triclinic ordered Ge0.25Si0.75 (P1), neutral Ge vacancy (site 3 of 3), calculated in a cell of 24 atoms
functional: PBEsol
average displacement of first-nearest-neighbor atoms away from the defect site: -0.127 Å
largest atomic shift in the host crystal: 0.370 Å

Hf4AuAgAl6 (C2/m), neutral Al vacancy (next to 4 Al and 2 Au), 36-atom cell
functional: PBEsol
average displacement of first-nearest-neighbor atoms away from the defect site: -0.130 Å
largest atomic shift in the host crystal: 0.165 Å